At the r²SCAN on HSE06 geometries level, the carbon interstitial paired with the oxygen interstitial (C_i–O_i) in Si-I (charge +1, spin 1/2, about Cs symmetry, nucleus: Si with 1 C at 1.81 Å and 3 Si at 2.34 to 2.39 Å, 1.81 Å from the atom with the most spin) (remark: sensitive to the k-mesh; rough, as it's sensitive to the k-mesh; the isotropic part lacks core polarization) shows an isotropic ²⁹Si hyperfine parameter A_iso of 25.5 MHz and a b(²⁹Si) (A∥ = a + 2b) of -1.56 MHz.